Calculated properties

Within r2SCAN+rVV10, TcThCl (#166) is found to have a V/N of 26 Å3/atom.
Nb5O12F (#51) was studied in DFT-r2SCAN, where its V/N equals 12 Å3/atom.